{"compound": "TaTiWMo", "space_group": "P4mm", "method": "PBEsol", "wavenumber of the lowest-lying optical phonon at the Brillouin zone centre (negative if imaginary) [1/cm]": 114.9, "basal-plane resistivity due to electron-phonon scattering at 300 K [micro-ohm cm]": 14.15, "ρ_ph(300 K) along c [micro-ohm cm]": 14.23, "e-ph coupling constant": 0.776, "electron mean free path λ (300 K) [nm]": 4.241}
{"compound": "Cu2FeI4", "space_group": "I-42m", "method": "HSE03", "computed electronic band gap [eV]": 2.35}